| Formula | Space group | System | Method | Remark | Result |
|---|---|---|---|---|---|
| hexagonal GaP | - | neutral P vacancy (V$_\text{P}$), Ga-rich case, periodic cell with 36 atoms | GGA-PBEsol | - | formation energy E$_{f}$ 2.6 eV |
| half-Heusler TiFeSb | - | (110) surface, t$_{film}$ = 4.2 Å | BLYP | doubtful: it includes the strain energy of another functional's geometry | surface formation energy 1.0 J/m² |
| Cd1 Mg1 Te4 Zn2 | Cm | - | PBE+D3(BJ) | doubtful: it includes the strain energy of another functional's geometry | formation enthalpy -0.5 eV/atom |
| Co2 Mn1 Ti1 | Fm$\bar{3}$m | (110) surface, t$_{film}$ = 4.0 Å | LDA | - | surface formation energy 2.5 J/m² |
| Fe1 Rh2 Sb1 | I4/mmm | (100) surface, t$_{film}$ = 8.1 Å | GGA-PBE | - | surface formation energy 1.5 J/m² |
| Cu2 S1 Se3 Sn1 Zn1 | Cm | Br on the Se site (Br$_\text{Se}$) (site 1 of 2), 1/12 substitution | GGA-PBEsol | - | lattice parameter a 7.987 Å; unit-cell parameter b 7.957 Å; c lattice constant 6.847 Å; ⟨d⟩ from the doped site to its 4 NNs 2.692 Å; ΔV$_{atom}$/V$_{atom}$ 1.514 % |
| InGaO3 | R32 | - | r²SCAN | doubtful: it includes the strain energy of another functional's geometry | formation enthalpy -1.9 eV/atom |
| ordered W$_{0.25}$Mo$_{0.75}$N | P$\bar{6}$m2 | - | PET-OMat-S (machine-learned potential) | - | elastic stiffness constant C$_{44}$ 215.0 GPa |